Computed values

## VTaC$_2$ in #123
DFT-r2SCAN results
calculated VBM–CBM gap: 0.00 eV

## K2S2O4ClF in Pm, -1% uniaxial strain along [100]
HSE06@PBE results
calculated VBM–CBM gap: 2.70 eV

## ordered W$_{0.5}$Mo$_{0.5}$O$_3$ in #25
PBE0@PBE results
calculated VBM–CBM gap: 2.44 eV

## BiSnSbSe$_4$ in #119
AM05 results
calculated VBM–CBM gap: 0.00 eV